Q: What does r2SCAN+rVV10 with HSE06 band edges give for P63/mmc GaSe(0001) on F-43m AlP(111)A?
A: The valence offset (film less substrate) is -0.755 eV and the conduction offset (film less substrate) is -1.23 eV.

Q: What does r2SCAN+rVV10 give for F-43m GaSb(110) on Fm-3m CaSe(100)?
A: The work of separation is 0.398 J/m², the shortest distance across is 2.66 Å and the interface dipole is 0.997 eV.

Task: estimate the r²SCAN result for NaOCN [No. 160].
Answer: density 1.94 g/cm³, energy above competing phases 79 meV/atom and cohesive energy 5.12 eV/atom
Experiment gives it a density of 1.937 g/cm³ (F5_1 type).

Q: What does r²SCAN give for Ge(TeO₃)₂ [No. 14]?
A: The shear modulus is 25 GPa and the Young's modulus is 62 GPa.